Computed values

Zr3Hf2N4 (P-3m1), (10-10) face, 11.1 Å film / HSE06 / calculated bandgap energy 0.0 eV
SnMg2GeN4 (Pmn21), In_Sn defect, 1 in 4 / WC / total magnetic moment per cell 0.990 μB / maximum site-projected spin moment 0.164 μB
Sn3PtIr2La3 (P-62m) / PBEsol / elastic stiffness constant C33 181.7 GPa / elastic stiffness constant C44 55.37 GPa / ν_VRH 0.309 / speed of sound (longitudinal, polycrystalline) 4.047 km s⁻¹ / polycrystalline shear wave velocity 2.129 km s⁻¹ / elastic Debye temperature θD 250.8 K
Al3GaIn2N6 (R3), C_N defect (site 2 of 4), 1 in 24 / PBEsol / total magnetic moment per cell 1 μB / maximum site-projected spin moment 0.273 μB
PbCuF4 (C2/m), (010) surface, 8.6 Å film / LDA+U / electron affinity χ 6.7 eV
PtWNb6 (I4/mmm), (100) face, 11.4 Å film / PET-OMAD-S (machine-learned potential) / surface formation energy 2.3 J/m²
RbK2SbBr6 (R3), neutral K vacancy (site 1 of 2), 40-atom cell / r2SCAN+D3(BJ) / total magnetic moment per cell 1 μB / maximum site-projected spin moment 0.051 μB
Al2CoTi (R3m), (11-20) face, 8.5 Å film / r2SCAN / surface formation energy 1.4 J/m²
MnB (Cmcm), (001) face, 4.4 Å film / PBEsol / magnetic moment 1.0 μB/atom
AgAuTi4 (P4/mmm), neutral Ti_Au defect, 24-atom cell, from the pure elements / PBEsol / defect formation enthalpy ΔHf 1.4 eV
ZnRh3La2 (P63/mmc) / r2SCAN / electronic DOS in a window of about ±0.4 eV centered on the Fermi energy 0.561 states/eV per atom
AuNi3Sb8 (R-3) / HSE06 / electronic DOS in a window of about ±0.4 eV centered on the Fermi energy 0.286 states/eV per atom
Y5HfN6 (C2/m), neutral Y vacancy (site 2 of 3), 36-atom cell, from the pure elements / MACE-MPA-0 (machine-learned potential) / defect formation enthalpy ΔHf 4.8 eV
BiPd2Te3 (P-3m1), Se_Te defect, 1 in 18 / optB88-vdW (remark: doubtful: it includes the strain energy of another functional's geometry) / substitutional energy 0.1 eV
Ga5P2AsSb2 (Imm2) / PBEsol (remark: without LO-TO splitting) / ω_max(Γ) 340 cm-1
Mg2Sr3BaSi4O14 (Cm) / DD-RSH-CAM / calculated bandgap energy 8.6 eV